Calculated properties

compound, symmetry, system, theory, remark, result
HfZrO4 (hafnium zirconate), "Pc, #7", "complex of an O self-interstitial and W on the Hf site, polar orthorhombic phase, Hf and Zr in alternate (001) planes, charge -2, spin 1, about C1 symmetry, nucleus: Zr with 8 O at 2.06 to 2.87 Å, 3.51 Å from the atom with the most spin", DD-PBE0 on HSE06 geometries, not checked against measurements, quadrupole coupling eQVzz/h of ⁹¹Zr -17.8 MHz
monoclinic zirconium(IV) oxide, -, "Cd on the Zr site, charge -1, spin 1/2, about C1 symmetry, nucleus: Zr with 7 O at 1.99 to 2.32 Å, 4.71 Å from the atom with the most spin", DD-PBE0 on HSE06 geometries, this charge is never the stable one, quadrupole coupling eQVzz/h of ⁹¹Zr -18.7 MHz; net spin on the atom (in its Voronoi cell) 0.002 electrons
zircon (ZrSiO4), -, "complex of H at an interstitial site and P on the Si site, charge -1, spin 1/2, about C1 symmetry, nucleus: Zr with 8 O at 2.20 to 2.36 Å, with the most spin", HSE, not checked against measurements; this charge is never the stable one, quadrupole coupling eQVzz/h of ⁹¹Zr -48.2 MHz; field-gradient asymmetry η 0.71